{"formula": "NaMoO3", "sg": "Pm-3m", "case": "u: 3.7, j: 0.29, wavelength: 1064", "xc": "PBEsol+DMFT", "free electrons' plasma energy by DMFT [eV]": 4.41, "plasma edge by DMFT [eV]": 1.82, "ε1 at 1064 nm by DMFT": -9.5, "ε2 at 1064 nm by DMFT": 1.8}